Compound; Space group; System; Functional; Result
Cd₄Se₃Te; Pmmm; -; optB88-vdW; density of states within about 0.2 eV of the Fermi energy 0.310 states/eV per atom
La₂CuSi (lanthanum copper silicide); Pmm2; -; WC; "density of states within about 0.2 eV of the Fermi energy 0.765 states/eV per atom; average Fermi velocity 2.494 10⁵ m/s"
Zn-Ni-In compound ZnNi₂In; Pmm2; in the ZnPt₂In lattice; DFT-r2SCAN; "density of states within about 0.2 eV of the Fermi energy 0.514 states/eV per atom; average Fermi velocity 5.580 10⁵ m/s"
TiPdGe (titanium palladium germanide); P-6m2; -; DFT (LDA); "density of states within about 0.2 eV of the Fermi energy 0.598 states/eV per atom; average Fermi velocity 3.283 10⁵ m/s; direction-averaged Drude plasma frequency 3.611 eV; ħω_p,ab 2.548 eV; intraband plasma energy for polarisation parallel to the c axis 5.112 eV; bulk resistivity × MFP, directional mean 16.26 10⁻¹⁶ Ω m²"